crystal  case  method  remark  maximum zone-center phonon frequency (no LO-TO splitting) [cm-1]
cooperite (PtS)  +2% [100] uniaxial strain  r2SCAN  without LO-TO splitting  472